Computed values

Q: What does r²SCAN give for an In atom (bonded to 5 O; to 6 O without the defect; 3.62 Å from the defect) at interstitial H (charge -1; as a hydroxyl; nearest metals Zn at 2.3 Å, In at 2.4 Å, Zn at 2.4 Å, Zn at 2.5 Å and Zn at 2.8 Å) in InGaZnO4 (amorphous) (remark: not checked against measurements; a learned potential made the glass; it may ionize in a larger cell; metals trap two of the electrons, and in HSE06 such forms are almost never as stable as charge +1; includes a lasting rearrangement of the glass; without the cell's charged background, about 0.2 eV higher per unit of positive charge; with the core hole its sign may differ)?
A: The initial-state In 1s binding energy relative to the average for indium in the defect-free film is 0.03 eV and the initial-state In 1s core-level shift (CLS) from the same atom's binding energy in the pristine structure is -0.10 eV.